Formula  Functional  Remark  E$_{ad}$, free-atom reference (negative for exothermic adsorption) [eV]
one Co atom adsorbed on two Ru monolayers grown pseudomorphically on Rh(111)  RPBE  the same calculation in r2SCAN+rVV10 missed its lab check on metal adatoms; the added element's arrangement is assumed  -3.439
Rh/Re(0001) (single adatom)  PBEsol  the same calculation in r2SCAN+rVV10 missed its lab check on metal adatoms  -6.173
one Co atom adsorbed on two Pt monolayers grown pseudomorphically on Ru(0001)  r²SCAN+rVV10  this method missed its lab check on metal adatoms; the adatom is metastable, as it's lower once it enters or rearranges the surface; the added element's arrangement is assumed  -4.069
single Y atom adsorbed on monolayer MoTe$_{2}$  r²SCAN+rVV10  this method missed its lab check on metal adatoms  -2.015
single Pd adatom on uncoated TiC(100)  rev-vdW-DF2  the same calculation in r2SCAN+rVV10 missed its lab check on metal adatoms  -3.300
a single Co adatom on bare WC(0001), ending in W  r²SCAN+rVV10  this method missed its lab check on metal adatoms  -4.437
single P adatom on uncoated MgO(100)  rev-vdW-DF2  not checked against measurements  -1.278
one W atom adsorbed on two Ti monolayers grown pseudomorphically on Ta(110)  r²SCAN+rVV10  this method missed its lab check on metal adatoms; the added element's arrangement is assumed  -5.619